DFT results

## orthorhombic BaCaAu₃ (Cmcm)
r2SCAN results
G: 19.1 GPa
Young's modulus: 51.0 GPa
Poisson coefficient: 0.34
ρ_calc: 9.40 g/cc
hydrostatic bulk modulus: 49.0 GPa
elastic anisotropy index Aᵁ: 0.42

## NaCeSe2 (R-3m)
HSE06 results
calculated minimum vertical gap between the valence and conduction bands: 3.01 eV

## orthorhombic Y₄Pd₃Al (Pmm2)
r2SCAN results
color coordinate L*: 79
colour parameter a*: -3
CIELAB yellow-blue coordinate b*: 12
chroma (C*_ab): 12

## tetragonal CaSc₂GaO (P4/mmm)
r2SCAN results
density of states at the Fermi level: 0.45 per eV per atom

## hexagonal ScMnSi (P6̄2m)
r2SCAN results
volume dependence of the magnetic moment, ∂ln m/∂ln V: 0.89
hydrostatic bulk modulus: 96.7 GPa

## orthorhombic Ba₂Zn₃ (Immm)
r2SCAN results
average partial charge on barium by Bader partitioning: 1.05 e
average partial charge on zinc by Bader partitioning: -0.70 e

## tetragonal Hf₂TiAuC (P4/mmm)
r2SCAN results
E_form: -0.69 eV per atom

## Sr2MgIr4Ge3 (P-4m2)
r2SCAN results
DOS at E_F with SOC: 0.36 per eV per atom

## monoclinic Pt₂GaBi (P2₁/m)
r2SCAN results
DOS at E_F with SOC: 0.41 per eV per atom

## rhombohedral Gd₂Ni₇ (R3̄m)
r2SCAN results
mean Bader atomic volume of gadolinium: 16.1 Å^3
mean Bader atomic volume of nickel: 13.3 Å^3

## Rb2SrPaTe4 (P2/m)
r2SCAN+rVV10 results
E_form: -1.46 eV per atom

## triclinic C₁₆H₈F₄I₂N₂O₂ (P1̄)
r2SCAN+rVV10 results
distance to the convex hull: 438 meV atom⁻¹
cohesive energy E_c: 5.01 eV per atom
ρ_calc: 2.33 g/cc
formation enthalpy with spin-orbit coupling: -0.191 eV per atom

## LaMgPd4Ga2 (R-3m)
r2SCAN results
abs. cross section per particle volume (small sphere in water, 400–700 nm): 30 μm²/μm³
abs. cross section per particle volume (small sphere in water, 700–1350 nm): 3.4 μm²/μm³

## trigonal Hf₂ZrTaFe₈ (P3m1)
r2SCAN results
orbital-resolved DOS at E_F for Hf 5d (eV⁻¹ per Hf atom): 0.48
orbital-resolved DOS at E_F for Zr 4d (eV⁻¹ per Zr atom): 0.54
orbital-resolved DOS at E_F for Ta 5d (eV⁻¹ per Ta atom): 0.85
orbital-resolved DOS at E_F for Fe 3d (eV⁻¹ per Fe atom): 0.44

## orthorhombic Sr₂ZnHfSe₅ (Cmc2₁)
r2SCAN+rVV10 results
m_e*[100]: 0.19 m0
c-axis electron effective mass: 1.0 m0
electron mass parallel to the b-axis: 5.5 m0

## tetragonal NiPtAl₂ (P4/mmm)
r2SCAN results
ρ × λ (worst axis): 8.78 ×10⁻¹⁶ Ω m²

## triclinic AcCuIrO₅ (P1̄)
HSE06 results
calculated band gap: 1.49 eV

## Li2CaLuF8 (I-4)
r2SCAN results
plasma frequency: 0.78 eV
√⟨v_F²⟩: 0.58 ×10⁵ m/s
bulk resistivity × electron mean free path: 49.4 ×10⁻¹⁶ Ω m²
minimum unscreened plasma frequency: 0.64 eV
ω_p,max: 0.84 eV
product of bulk resistivity and mean free path (ρ_0λ) along the optimal axis: 42.1 ×10⁻¹⁶ Ω m²

## monoclinic Tl₃PbCu₂F₉ (C2)
r2SCAN+U results
number of electrons in occupied 6p states per Pb atom: 0.7
occupied Pb 6p band center relative to the valence band maximum: -3.61 eV
number of electrons in occupied 3d states per Cu atom: 9.1
occupied Cu 3d band center relative to the valence band maximum: -3.04 eV
number of electrons in occupied 2p states per F atom: 5.7
occupied F 2p band center relative to the valence band maximum: -2.90 eV

## Li2Mg2IrAuIn2 (P-4m2)
r2SCAN results
V_zz(Mg): -0.93 ×10²¹ V/m²
Mg-site field-gradient asymmetry parameter: 0.71
abs(C_Q) for Mg: 4.49 MHz
highest nuclear quadrupole resonance frequency of magnesium: 1.25 MHz
V_zz(In): -8.11 ×10²¹ V/m²
In-site field-gradient asymmetry parameter: 0.69

## monoclinic RbYSnTe₃ (P2₁/m)
r2SCAN+rVV10 results
volume: 38.1 Å^3/atom

## monoclinic chromium antimony triselenide (CrSbSe₃) (P2₁/m)
r2SCAN+rVV10 results
distance to the convex hull: 46 meV atom⁻¹
cohesive energy E_c: 3.47 eV per atom
ρ_calc: 5.63 g/cc
formation enthalpy with spin-orbit coupling: -0.535 eV per atom

## hexagonal Sm₃CuSiS₇ (P6₃)
r2SCAN results
K/G: 1.89
v_l: 4.99 km s⁻¹
shear-wave speed c_s: 2.78 km s⁻¹
average sound velocity: 3.10 km s⁻¹
θ_Debye: 335 K
minimal lattice thermal conductivity (k_min): 0.77 W m⁻¹ K⁻¹

## orthorhombic Y₂Rh₂CuSi₃ (Amm2)
r2SCAN results
E_form: -1.02 eV per atom

## tetragonal Y₅Ga₂As (I4/mcm)
r2SCAN results
number of electrons outside the atoms per formula unit: 0.23

## orthorhombic BaAu₃In₃ (Pmmn)
r2SCAN results
ρ × λ (worst axis): 27.8 ×10⁻¹⁶ Ω m²

## V2CrPd9 (P4/mmm)
r2SCAN results
density of states at the Fermi level: 0.86 per eV per atom

## tetragonal SrMg₂Sn₂ (P4/nmm)
r2SCAN results
orbital-resolved DOS at E_F for Sr 4d (eV⁻¹ per Sr atom): 0.14
orbital-resolved DOS at E_F for Sn 5s (eV⁻¹ per Sn atom): 0.034
orbital-resolved DOS at E_F for Sn 5p (eV⁻¹ per Sn atom): 0.28

## tetragonal Sr₂Ru₇B₈ (P4₂/m)
r2SCAN results
elastic constant C16: 7.0 GPa

## tetragonal Rb₃K(O₂)₄ (I4̄2m)
r2SCAN results
splitting between the top valence band and the next same-spin band: 0.03 eV

## hexagonal Ca₆AlSb₂ (P6̄2m)
r2SCAN+rVV10 results
E_form: -0.75 eV per atom

## RbMnBr2Cl (R-3m)
r2SCAN+U+rVV10 results
V_zz(Br): -11.4 ×10²¹ V/m²
Br-site field-gradient asymmetry parameter: 0.30
abs(C_Q) for Br: 85.4 MHz
highest nuclear quadrupole resonance frequency of bromine: 43.4 MHz
V_zz(Cl): 9.81 ×10²¹ V/m²
Cl-site field-gradient asymmetry parameter: 0.03